Computed values

| formula | symmetry | functional | average volume per atom [Å3/atom] |
|---|---|---|---|
| MgHgSeTe | R3m | RPBE | 33.6 |